First-principles data

Formula, Space group, Case, Theory, Remark, Average electron effective mass [mₑ]
MgNa2SnS4, I-4, -, MGGAC, -, 0.44
SiS2, I-42d, at 6 GPa, HSE06, -, 0.39
C12H8AgN5Se3, C2, -, HSE06+D3(BJ), doubtful, 0.79
TeO3, R-3c, -2.4% uniaxial strain along [0001], PBEsol, -, 0.52